Within DFT-r2SCAN, YRu3B2 (space group P6/mmm) is found to have a DOS near EF (about ±0.4 eV) of 0.614 states/eV per atom.

Within DFT-PBE, Zr_Ti in TiCrCo4 (space group F-43m) (1-in-4 replacement) is found to have a DOS near EF (about ±0.4 eV) of 1.436 states/eV per atom, a spin polarization near the Fermi level of -14.77 %, a total spin magnetic moment of the cell of 30.53 μB and a largest local magnetic moment (spin contribution) of 2.742 μB.